Computed values

HSE06 ΔSCF on r2SCAN+rVV10 geometries gives an Al atom (bonded to 2 C and Cl, and to O of the surface) of intact adsorbed AlMe2Cl on bare α-quartz SiO2(0001), closed by siloxane bridges (coverage 0.70 per nm²) (remark: its lab check passed, but had no case like this; its calibration, in a metal, may not carry over) a BE(Al 2p3/2) relative to E_vac of the surface prior to adsorption (single-line experimental calibration) of 79.00 eV.